First-principles data

reaction Rh(hfac)(CO)2* → Rh(CO)2* + hfac* on Rh(111) precovered with 23.5 B per nm², 1.57 nm² cell, hfac: hexafluoroacetylacetonate by RPBE//rev-vdW-DF2 (remark: the layer has a lower arrangement that the search missed; the saddle has no imaginary mode on a rigid slab; the surface itself rearranges; the search may have missed a lower arrangement of the layer; DFT didn't follow the whole path; an earlier saddle may be higher) → transition-state energy relative to the gas-phase reactant -0.35 eV, ΔΔE_TS (covered − clean, each vs. gas phase) -0.82 eV